| compound | symmetry | theory | compression modulus [GPa] |
|---|---|---|---|
| ZrPtGe | F-43m | hybrid DFT (HSE06) | 164 |
| Co$_{2}$NiZnN | P4/mmm | PET-OMat-S (machine-learned potential) | 185 |
| Al$_{7}$P$_{2}$As$_{3}$Sb$_{2}$ | R3m | PET-MAD-S 1.6 (machine-learned potential) | 65 |
| Ba$_{2}$MgAl$_{7}$ | P$\bar{4}$m2 | DFT (PBEsol) | 52 |
| LiCo$_{2}$GaS$_{4}$ | I$\bar{4}$2m | DFT (PBEsol) | 63 |
| TiCo4Pt | F-43m | DFT (PBEsol) | 229 |
| Li$_{2}$BaSnTe$_{2}$Se$_{2}$ | Fmm2 | DFT (PBEsol) | 28 |
| ordered Rb$_{2}$Se$_{0.5}$S$_{2.5}$ | Cm | DFT (PBEsol) | 16 |
| NbRu$_{5}$ | Cmmm | DFT (PBEsol) | 303 |
| Ti$_{6}$SiAs | Pm$\bar{3}$ | DFT (PBEsol) | 139 |
| CuAsTe | Pmn2$_{1}$ | SevenNet-0 (machine-learned potential) | 76 |
| KTlAgTaSe$_{4}$ | I222 | PET-OMAD-S+D3(BJ) (machine-learned potential) | 34 |
| IrNiSi$_{2}$ | Pmm2 | PET-OMat-S (machine-learned potential) | 201 |
| VMn$_{2}$ | C2/m | DFT (PBEsol) | 269 |
| FrInTe$_{2}$ | P6$_{3}$/mmc | DFT-LDA | 32 |
| NbAl | Cmmm | DFT (PBEsol) | 155 |